Computed values

near-interface V_O–N defect in the o-HfO2(100)/a-SiO2 stack, within orthorhombic-phase HfO2 at a distance of 0.7 Å from interface 1 by r2SCAN meta-GGA (remark: one site in one model; the defect moves or rebonds away from this site; includes a wider rearrangement of the stack; the same calculation in HSE06 missed its lab check) → (+3/+2) charge transition level above the VBM of orthorhombic HfO2 1.38 eV
V_O near the interface of orthorhombic HfO2 with its (100) face on amorphous Al2O3, interface 1, depth 1.3 Å into a-Al2O3, 3 aluminum neighbors by TASK (remark: one site in one model; includes a wider rearrangement of the stack; not converged with the cell's size; a lower structure may be missing; the same calculation in HSE06 missed its lab check) → (+2/0) charge transition level above the VBM of orthorhombic HfO2 3.55 eV